We ran r2SCAN on HSE06 geometries on a substitutional nitrogen impurity at the oxygen site (N_O) in GaInO₄Zn [P2/m] (Ga and Zn ordered in rows, charge +1, spin 1, on the O site with 2 Ga and 2 Zn at a mean 1.99 Å, about Cs symmetry, nucleus: Zn with 3 O at 1.95 to 1.97 Å and 1 N at 2.04 Å, 2.04 Å from the atom with the most spin, mean of 2 alike) (remark: this charge is never the stable one) and found that its ⁶⁷Zn electric quadrupole coupling e²qQ/h is 19.9 MHz and its integrated spin magnetization in the atom's Voronoi volume is 0.059 electrons.

We ran vdW-DF2 on Ru(EtCp)2 adsorbed on bare Ta(110) (coverage 0.81 per nm², intact) (remark: the same calculation in r2SCAN+rVV10 missed its lab check; partly dissociated, with a bond stretched by over 18%; at best metastable, as a reacted form is lower in r2SCAN+rVV10) and found that its binding energy to the surface (negative if bound) is -1.66 eV.

When the reaction Si-N + HBr → Si-Br + H-N of one molecule with one Si-N bond in non-crystalline SiCN hydrogenated to 39 at.% H (cell formula Si₃₆N₂₂C₂₈H₅₄) (one representative scissile bond of 1.77 Å making angles of 113° and 119° at N, first shells: 1 N and 3 C around the attacked Si, 3 Si around the leaving N) is calculated with rev-vdW-DF2 on r2SCAN+rVV10 geometries (remark: not checked against measurements; the glass is a bond-switching model; the molecule is no longer intact at the start), the pre-reactive complex energy relative to the separated reactants (free molecule and empty glass) is -0.48 eV.

We ran HSE06-D3(BJ)//r2SCAN+rVV10 on the reaction GeCl4(g) → GeCl3* + Cl* (dissociative adsorption) at two bonded surface atoms (bare Si and bare Si) on otherwise H-passivated Si(110) surface (1.25 nm² simulation cell) (remark: r2SCAN+rVV10 missed its lab check on barriers) and found that its activation energy from the adsorbed state is 0.14 eV, its ΔE_TS with reactants at infinite separation as reference is -0.41 eV, its reverse reaction barrier is 2.74 eV and its ΔE‡_overall, largest rise from any state to a subsequent one is 0.14 eV.

When the gas-phase dissociative electron attachment e⁻ + RhCp(CO)(PH3) → RhCp(CO)⁻ + PH3 is calculated with ωB97M-V//ωB97X-D3(BJ) (remark: not checked against measurements), the minimum energy thermochemically required for the reaction at 0 K is 0.45 eV.

We ran rev-vdW-DF2//r2SCAN+rVV10 on the reaction W(CO)6 → W(CO)5* + CO at a full inhibitor layer of (dimethylamino)trimethylsilane (bound by SiMe3(NMe2) + H* → SiC3H9* + C2H7N; 2.8 per nm²) on amorphous SiO₂ with 4.1 OH per 100 Å² of surface (1.45 nm² periodic slab model) (remark: not checked against measurements; an unconfirmed saddle; one patch of a glass that a learned potential made; the slab has a lower form) and found that its ΔE‡ relative to the separated reactants is 1.86 eV, its activation barrier from the adsorbed state is 2.32 eV and its shift of the transition-state energy by the inhibitor, inhibited less uninhibited surface, each at its best site is 1.14 eV.

When an interstitial fluorine atom (Fᵢ) in AlMo₃ [Pm3̄n] is calculated with LAK + defect scattering theory (remark: not checked against measurements), the Δρ_0/c in the dilute limit is 25.1 μΩ cm per at.%.

When the gas-phase insertion reaction of SiCl₂ with SiH₂I₂ giving SiH₂ISiCl₂I is calculated with ωB97X-D3(BJ), the length of the first reactant's silicon–iodine bond undergoing reaction is 2.41 Å, the Mayer bond order in reactant 1 of the Si–I bond involved in the reaction is 1.18 and the Hirshfeld atomic charge on silicon in reactant 1 is 0.24 e.

We ran LAK on AlPtY [Pnma] (r2SCAN-relaxed structure, b < a < c) and found that its (ρ₀λ)_a, constant mean free path is 17.4 ×10⁻¹⁶ Ω m², its resistivity–mean free path product for transport along b, constant-λ approximation is 16.7 ×10⁻¹⁶ Ω m², its c-axis ρ₀λ figure of merit in the constant-mean-free-path approximation is 24.8 ×10⁻¹⁶ Ω m² and its ratio λ/⟨σ⟩ of mean free path to direction-averaged conductivity (constant λ) is 19.0 ×10⁻¹⁶ Ω m².

We ran HSE06 on r2SCAN+rVV10 geometries on the polar Pca2₁ phase of ZrO₂ with 3.12 cat.% Mg and compensating vacancies on 1.56% of O sites (film orientation (001), -3% biaxial strain, single quasi-random Zr₃₁MgO₆₃ supercell, lowest unconstrained path located for switching 32 formula units) and found that its calculated band gap (at the transition state) is 5.17 eV.

We ran transition-state theory on optB88-vdW//r2SCAN+rVV10 on HfCl4 adsorbed on a full inhibitor layer of CF3COOH (bound by CF3COOH → C2OF3* + O* + ½ H2; 3.4 per nm²), less one molecule per cell, on clean W(110) surface (cell footprint 1.48 nm², gas pressure set to 10 Pa) (remark: not checked against measurements; with estimated vibrations) and found that its log10(θ) at adsorption-desorption equilibrium for the intact molecule, 250 °C, reactions ignored is -2.9.

When the decomposition of chemisorbed or physisorbed CH₃CHCH₃ to surface-bound CH₃CCH₃ and H on N/Ti-terminated TiN(100) is calculated with harmonic transition-state theory on optB88-vdW//rev-vdW-DF2 (remark: the same calculation in rev-vdW-DF2 missed its lab check on barriers), the log10 k_f(200 °C) in s⁻¹ is -3.7, the log10 k_f(300 °C) in s⁻¹ is -0.7, the log10 k_f(400 °C) in s⁻¹ is 1.5 and the log10 of the reverse reaction rate per site in s⁻¹ at unit coverages and 300 °C is 12.1.

When the dissociative (e,2e) reaction of gas-phase SnH₃(CF₃) leading to neutral SnH₂(CF₃) and the H⁺ ion is calculated with PBE0-D3(BJ)//ωB97X-D3(BJ) (remark: not checked against measurements), the minimum energy thermochemically required for the reaction at 0 K is 16.74 eV.

When the cleavage of the Ge–Ge bond in GeH₂(GeH₃)-GeH₃ (Ge cluster model) by F⁻ in aqueous solution (explicit solvation by 3 extra waters, 1 molar etchant, direct channel, not via an adduct) is calculated with DLPNO-CCSD(T)/CBS//B3LYP-D4 plus ωB97M-V/SMD solvation (remark: this method missed its lab check), the ΔG(separated reactants → reactant complex) at 25 °C is 37.6 kJ/mol, the ΔG(INT) relative to isolated reactants (bond cleaved, new group on central atom, T = 25 °C) is 145.2 kJ/mol, the ΔG(separated reactants → TS2) for Ge–O bond formation with transfer of H at 25 °C is 178.8 kJ/mol and the relative free energy of the product complex (PC) at 25 °C, with the sum of the isolated reactants set to zero is 85.5 kJ/mol.

When a freestanding (001)-oriented HfO₂ thin film 6 cation layers thick, cut from the ferroelectric orthorhombic Pca2_1 phase (Zr-doped in the outermost cation plane of the negative polar face, 1 Hf replaced per 1×2 cell of 52 Å², 2 H⁺ per cell added to that face and 2 OH⁻ to the positive face, polar axis c) is calculated with r2SCAN+rVV10 (remark: not checked against measurements), the mean CN_eff(Zr) is 5.3, the mean Zr–ligand bond length is 2.088 Å, the average net Bader charge per Zr atom is 2.62 e and the mean bond-vector change far from the dopant atoms is 0.00 Å.

When the gas-phase dissociative ionization e⁻ + FeCpCl → FeCl + Cp⁺ + 2 e⁻ is calculated with PBE0-D3(BJ)//ωB97X-D3(BJ) (remark: not checked against measurements; a ground state's spin is unsure), the minimum energy thermochemically required for the reaction at 0 K is 11.97 eV.

When lanthanum-doped wurtzite Al₀.₈₃Sc₀.₁₇N (12.5% of cation sites) (no applied stress, one quasirandom Al₃₄Sc₈La₆N₄₈ supercell, lowest-energy route found for polarity inversion of 48 f.u., path unconstrained) is calculated with r2SCAN+rVV10, the volume per cation site at the transition state is 24.47 Å3, the lattice parameter ratio c/a of the transition-state structure is 1.562 and the calculated band gap (at the transition state) is 2.54 eV.

When a CH₃Cl adsorbate on γ-phase TiAl(110) with Al termination is calculated with r2SCAN+rVV10//rev-vdW-DF2 (remark: the same calculation in rev-vdW-DF2 missed its lab check; the slab's lower magnetic state isn't used), the ΔE_ads (negative for stable adsorption) is -0.35 eV and the formation energy (gas-phase references: CH₄, HCl, H₂) is 0.59 eV.

We ran LDA on r2SCAN+rVV10 geometries on a wurtzite Al₀.₆₇Sc₀.₃₃N(0001) thin-film capacitor with its top and bottom Al(111) electrodes shorted together (single-domain film of 10 cation layers, minority cations ordered in zigzag chains, sharp interfaces, fcc Al electrodes strained to the film lattice) (remark: the same calculation in r2SCAN+rVV10 missed its lab check; an electrode reconstructed; includes any change in the interface's bonding) and found that its change in the interfacial barrier E_C − E_F on ferroelectric switching (P away from minus toward the electrode) is -0.12 eV.

When Ta at an Mo site in a-MoN (mean of the per-site values) is calculated with DFT-r2SCAN (remark: a learned potential made the glass), the Bader charge of Ta is 1.91 e, the Ta Bader volume is 11.6 Å3, the atomic magnetic moment of Ta is 0.0 μB and the distance between Ta and the closest atom is 2.02 Å.

When an interstitial iron atom (Feᵢ) in β-N₄Si₃ [P6₃/m] (μ_tot(q = +2) = 4 μB, μ_tot(q = +1) = 3 μB) is calculated with DFT-HSE06 (remark: such barriers missed their lab check, and real ones can be far lower), the ΔE_b for hole capture, q = +1 (classical, from potential energy curves along the configuration coordinate) is 0.29 eV and the hole capture barrier from Marcus theory (initial charge state +1) is 0.30 eV.

We ran DFT-PBEsol on Crᵢ diffusion in 4H-CSi [P6₃mc] (path: the lowest for long-range travel within one plane, charge 0) (remark: a change of spin could lower the barrier; the supercell may bias an open shell's anisotropy; not checked against measurements) and found that its rate of change of the diffusion barrier with equibiaxial tensile strain in the (001) plane is 44 meV/%, its smallest signed change in migration barrier per unit tensile strain over all orientations, uniaxial stress along [100] is -16 meV/% and its upper limit over orientations of the slope of hopping barrier versus tensile strain, uniaxial loading along [100] is 53 meV/%.

We ran ωB97X-D3(BJ) on gaseous Hf(NMe2)2(OH)⁺ (singlet, cation of: bis(dimethylamido)(hydroxo)hafnium) and found that its Hirshfeld charge of the hafnium atom is 1.04 e, its q_min (Hirshfeld, one NMe2 ligand) is 0.03 e, its most positive Hirshfeld (stockholder) charge on a coordinated N(CH₃)₂ group is 0.07 e and its q_Hirshfeld(OH) is -0.14 e.

When SiBr2CH3 adsorbed on Si-terminated C54-TiSi2(111) is calculated with r2SCAN+rVV10//rev-vdW-DF2 (remark: the same calculation in rev-vdW-DF2 missed its lab check), the ΔE_form (ref. CH₄(g), SiH₄(g), HBr(g), H₂(g)) is -2.26 eV.